Simulation summary

When the reaction BH2(OH2)(g) + e⁻ → BH(OH2)⁻(g, weakly bound fragment complex) + H(g) is calculated with r2SCAN-D4//ωB97X-D3(BJ) (remark: not checked against measurements; the neutral has a lower form), the minimum energy thermochemically required for the reaction at 0 K is 0.09 eV.
When the gas-phase dissociative electron attachment e⁻ + RuMe3 → RuMe2⁻ + CH3 is calculated with r2SCAN-D4//ωB97X-D3(BJ) (remark: not checked against measurements; a ground state's spin is unsure), the minimum energy thermochemically required for the reaction at 0 K is 1.69 eV.
We ran B2GP-PLYP-D3(BJ)//ωB97X-D3(BJ) on the gas-phase dissociative ionization e⁻ + CoCp → Co + Cp⁺ + 2 e⁻ (remark: not checked against measurements) and found that its minimum energy thermochemically required for the reaction at 0 K is 11.17 eV.
We ran ωB97M-V//ωB97X-D3(BJ) on the gas-phase ion-pair formation e⁻ + SnOI2 → SnI2⁺ (rearranged) + O⁻ + e⁻ (remark: not checked against measurements) and found that its minimum energy thermochemically required for the reaction at 0 K is 9.73 eV.
When the gas-phase dissociative ionization e⁻ + AuCl(C2H4) → AuCl + C2H4⁺ + 2 e⁻ is calculated with CCSD(T)//ωB97X-D3(BJ) (remark: not checked against measurements), the minimum energy thermochemically required for the reaction at 0 K is 12.54 eV.
When the gas-phase ion-pair formation e⁻ + BH2(iPr) → BH2⁻ + iPr⁺ + e⁻ is calculated with B2GP-PLYP-D3(BJ)//ωB97X-D3(BJ) (remark: not checked against measurements; a ground state's spin is unsure), the minimum energy thermochemically required for the reaction at 0 K is 11.25 eV.
We ran CCSD(T)//ωB97X-D3(BJ) on dissociative electron ionisation of an isolated MoO2F molecule into MoO2⁺, atomic fluorine and 2 outgoing electrons (remark: not checked against measurements; some of this molecule's thresholds have a large triples correction) and found that its minimum energy thermochemically required for the reaction at 0 K is 14.37 eV.
We ran B2GP-PLYP-D3(BJ)//ωB97X-D3(BJ) on dissociative electron ionisation of an isolated SnCl3(NH2) molecule into SnCl2(NH2)⁺, atomic chlorine and 2 outgoing electrons (remark: not checked against measurements) and found that its minimum energy thermochemically required for the reaction at 0 K is 11.54 eV.